Simulation summary

Compound	Symmetry	Functional	Remark	Result
yttrium gallium aluminum silicide (Y$_{2}$GaAl$_{4}$Si)	Amm2, No. 38	HSE06	-	atomic volume 19.0 Å3/atom
magnesium copper oxide (Mg$_{4}$CuO$_{5}$)	I4/m, No. 87	MACE-MPA-0 (machine-learned potential)	without LO-TO splitting	ω$_{max}$(Γ) 475 1/cm